| Compound | Space group | System | Functional | Formation enthalpy [eV] |
|---|---|---|---|---|
| beta-V2N | P-31m | neutral N vacancy (site 1 of 2), 27-atom cell, N-rich | MACE-MPA-0 (machine-learned potential) | 3.19 |